## fcc aluminum(111)/hexagonal gallium(II) sulfide (0001)
r²SCAN+rVV10 with HSE06 band edges results
remark: this method failed a lab check: a barrier's change between two metals on one substrate
electron barrier: 0.398 eV
hole barrier: 1.88 eV

## hcp osmium(10-11)/cubic gallium phosphide (110)
r²SCAN+rVV10 with HSE06 band edges results
remark: this method failed a lab check: a barrier's change between two metals on one substrate
electron barrier: 0.944 eV
hole barrier: 1.27 eV

## 1L-tungsten ditelluride/1L-BiITe
r²SCAN+rVV10 with HSE06 band edges results
remark: unreliable, as it has next to no gap
electron barrier from the lower sheet into the upper: 0.991 eV

## hexagonal vanadium diboride (10-11) on a cubic cadmium sulfide (110) substrate
r²SCAN+rVV10 results
remark: this method failed a lab check: work of separation
work of separation: 1.17 J/m²

## PtSe2 on SnSe2
HSE06 with r²SCAN's spin-orbit shift results
calculated lower sheet's gap: 1.45 eV
calculated upper sheet's gap: 1.74 eV

## tetragonal titanium trialuminide (112) on an orthorhombic AlInN2(010) [wurtzite (10-10)] substrate
r²SCAN+rVV10 results
shortest distance across: 1.97 Å
interface dipole: 0.394 eV

## monoclinic Mg3P2O8(011) on a tetragonal barium titanate (210) substrate
r²SCAN+rVV10 results
work of separation: 0.908 J/m²
shortest distance across: 1.93 Å
interface dipole: 1.57 eV

## Fm-3m Ag(100) on R-3m CuGaO2(01-12)
r²SCAN+rVV10 results
shortest distance across: 2.61 Å
interface dipole: 0.156 eV

## interface between lithium and Ga2AsP(001)
r²SCAN with HSE06 band edges results
remark: this method failed a lab check: a barrier's change between two contacts on one III–V crystal; this method failed a lab check: a barrier's change between two nitrides or other such compounds on Si or Ge
electron barrier: 0.740 eV
hole barrier: 1.07 eV

## 4H-SiC channel with an a-Zr0.9Be0.1O1.9 dielectric
r²SCAN with hybrid band edges results
remark: a learned potential made the glass
hole barrier: 2.09 eV

## In2Se3-tet on GaTe
r²SCAN+rVV10 with HSE06 band edges results
remark: this method failed a lab check: barrier for holes
hole barrier from the lower sheet into the upper: -0.193 eV

## hexagonal Zr5Si3(0001) on a hexagonal manganese telluride (0001) substrate
r²SCAN+rVV10 results
shortest distance across: 2.54 Å
interface dipole: -1.74 eV

## interface between nickel monosilicide and InAlAs2(110)
r²SCAN with HSE06 band edges results
remark: this method failed a lab check: a barrier's change between two contacts on one III–V crystal; this method failed a lab check: a barrier's change between two nitrides or other such compounds on Si or Ge
electron barrier: 0.409 eV
hole barrier: 0.951 eV

## interface between Sc3Si5 and CdZnTe2(110)
r²SCAN with HSE06 band edges results
remark: this method failed a lab check: a barrier's change between two contacts on one III–V crystal; this method failed a lab check: a barrier's change between two nitrides or other such compounds on Si or Ge
electron barrier: 0.413 eV
hole barrier: 1.06 eV

## single-layer phosphorene/niobium nitride (100)
r²SCAN+rVV10 with HSE06 band edges results
remark: this method failed a lab check: a barrier's change between two contacts, against spectra
electron barrier: 0.103 eV
hole barrier: 1.41 eV

## Fd-3m YNi2(111) on I4/mmm Ba2PbO4(001)
r²SCAN+rVV10 with HSE06 band edges results
remark: this method failed a lab check: a barrier's change between two metals on one substrate
electron barrier: -0.318 eV
hole barrier: 2.73 eV

## rhombohedral potassium lanthanum sulfide (10-14)/cubic gallium arsenide (110)
r²SCAN+rVV10 with HSE06 band edges results
valence offset (film less substrate): -1.65 eV
conduction offset (film less substrate): 0.485 eV

## hexagonal nickel antimonide (0001)/hexagonal YCuO2(10-10)
r²SCAN+rVV10 with HSE06 band edges results
remark: this method failed a lab check: a barrier's change between two metals on one substrate
electron barrier: 1.99 eV
hole barrier: 1.94 eV

## single-layer zirconium trisulfide/zinc(10-10)
r²SCAN+rVV10 results
change of vacuum level on adding the sheet: 0.368 eV

## single-layer WSSe (Se side down)/titanium(0001)
r²SCAN+rVV10 results
unrelaxed work of separation: 1.53 J/m²
spacing: 2.38 Å
work function of the contact: 4.65 eV
change of vacuum level on adding the sheet: 0.213 eV

## P6/mmm TaB2(10-11) on Fm-3m TbAs(100)
r²SCAN+rVV10 results
work of separation: 1.43 J/m²
shortest distance across: 2.20 Å
contact potential: 0.524 eV

## barium trisulfide (BaS3) (space group P-421m)
DFT (r2SCAN) results
bulk modulus: 38 GPa

## trigonal zirconium diselenide (0001) on a tetragonal magnesium fluoride (110) substrate
r²SCAN+rVV10 results
work of separation: 0.238 J/m²
shortest distance across: 2.96 Å
interface dipole: 0.0667 eV

## tetragonal indium bismuthide (102) on a trirutile magnesium bismuthate (101) substrate, lattice match 2
r²SCAN+rVV10 results
shortest distance across: 2.02 Å
interface dipole: -1.92 eV

## fcc silver(100) on a monoclinic yttrium orthosilicate (10-1) substrate
r²SCAN+rVV10 results
remark: this method failed a lab check: work of separation
work of separation: 0.690 J/m²

## 1L-calcium iodide/1L-gallium germanium telluride
r²SCAN+rVV10 with HSE06 band edges results
remark: this method failed a lab check: barrier for holes
hole barrier from the lower sheet into the upper: 1.79 eV

## Ba2Cu2O3 (space group C2/m)
hybrid DFT (HSE06) results
calculated band gap: 3.53 eV

## δ-NbN(100)/6H silicon carbide (10-10)
r²SCAN+rVV10 with HSE06 band edges results
remark: this method failed a lab check: a barrier's change between two metals on one substrate
electron barrier: 1.45 eV
hole barrier: 1.46 eV

## Ni(111) on BeO(10−10) (wurtzite structure)
r²SCAN+rVV10 with HSE06 band edges results
electron barrier: 5.33 eV

## Ca3TeO6 (space group P21/c)
DFT (r2SCAN) results
shear modulus: 69 GPa
Young's modulus: 175 GPa

## Ge2SbTeZr2 (space group P4mm)
r²SCAN+rVV10 results
bulk modulus: 101 GPa

## Mo0.5W0.5S2 on WSeTe
r²SCAN+rVV10 results
binding energy: 17.9 meV/Å²
spacing: 3.67 Å
interface dipole: 0.106 eV